DFT results

| crystal | system | theory | remark | d(Mo–O) of the new bond in the product [Å] |
|---|---|---|---|---|
| Si0.5Ge0.5(100), with OH on each dimer's Si and H on its Ge, on alternate sides of the row | reaction Mo(CO)6 → Mo(CO)5* + CO, 1.22 nm² cell | r²SCAN+rVV10 | one random arrangement of the alloy | 2.29 |